copper(III) fluoride (CuF3) [C2/m], atomically thin sheet, layer number N = 1 / HSE06+D3 / highest spin moment of any atom: 1.190 μ_B
Ag2B2MnO6 [R-3] / mBJ / highest spin moment of any atom: 2.544 μ_B
VCl3 [P-31m], sheet, 1 layer / r2SCAN+D3(BJ) / highest spin moment of any atom: 1.815 μ_B
LiLa2FeO6 [R-3] / EV93 (remark: not the ground state) / highest spin moment of any atom: 2.391 μ_B
MgMn4O8 [C2] / LDA+U / highest spin moment of any atom: 3.715 μ_B
BaFeS2O8 [P-3] / SOGGA11 / highest spin moment of any atom: 3.651 μ_B
Mg4Zn12S4Te11I [Cm] / r²SCAN (remark: doubtful) / highest spin moment of any atom: 0.000 μ_B
Zr2TaFe, (110) film, about 9 Å thick / r²SCAN (remark: doubtful) / highest spin moment of any atom: 2.000 μ_B
Ba2LaRuO6 [R-3], Zn substituting for Ru, 1 in 4 / r²SCAN (remark: not the ground state) / highest spin moment of any atom: 1.621 μ_B
K2BaMnV2O8 [P-3m1], neutral vanadium vacancy, 28-site supercell / r²SCAN (remark: doubtful: the result may have an error that comes from the set-up or the analysis) / highest spin moment of any atom: 2.889 μ_B
CoCu7(010) slab [P21/m], 3.7 Å slab / HSEsol (remark: doubtful: the result may have an error that comes from the set-up or the analysis) / highest spin moment of any atom: 2.180 μ_B
wolframite-type magnesium tungsten oxide [P2/c], rhenium-on-tungsten substitution, 1 out of 4 / HSE06 (remark: doubtful: two programs disagree under PBEsol) / highest spin moment of any atom: 0.477 μ_B
vanadyl difluoride (VOF2) [Imm2], atomically thin sheet, 3L / LDA+U / highest spin moment of any atom: 1.064 μ_B
fluorite-type americium dioxide / GGA-PBEsol / highest spin moment of any atom: 4.740 μ_B
ReCl2Br2 [Immm] / rVV10 / highest spin moment of any atom: 0.850 μ_B
CoC4N2H8O4 [C2/m] / SCAN+rVV10 / highest spin moment of any atom: 2.699 μ_B